Simulation summary

formula & space group & system & method & result \\
\hline
Pt3Ag5 & Cmmm & +4.5% shear strain between [100] and [010] & r2SCAN meta-GGA & ⟨dNN⟩ 2.786 Å; smallest first-neighbour distance of platinum 2.764 Å; longest Pt bond length in the first coordination shell 2.968 Å \\
Ca2Ti2As2OCl2 & I4/mmm & +1.5% biaxial strain in the (001) plane, other dimensions held & DFT (PBEsol) & ⟨dNN⟩ 2.514 Å; smallest first-neighbour distance of arsenic 2.724 Å; longest As bond length in the first coordination shell 2.724 Å \\